CaF2-type Si2Ni by MACE-MPA-0 (machine-learned potential) → ΔHf -0.35 eV per atom; vs experiment: formation enthalpy -20.85 kcal/mol, or -0.3014 eV/atom (298 K)
PdCoSi2 (P21/m), +1.5% uniaxial strain along [100] by GGA-PBE → electronic DOS in a window of about ±0.2 eV centered on the Fermi energy 0.318 states/eV per atom, E(ε) − E(0) 1.357 meV atom⁻¹, uniaxial normal stress (compression negative) 2.244 GPa
trigonal AlBNP (P3m1), fixed AlBNAs cell by r²SCAN → VRH shear modulus G 116.5 GPa, Young's modulus E in the Hill approximation 268.1 GPa, C11 319.5 GPa, C12 39.82 GPa, C13 28.32 GPa
hexagonal CoPt (P6_3/mmc), magnetic ordering: ferromagnetic by DFT-LDA (remark: doubtful: it includes the strain energy of another functional's geometry) → ΔHf 0.02 eV per atom; vs experiment: CoPt (P4/mmm): formation enthalpy -26.8 kJ/mol (ordered)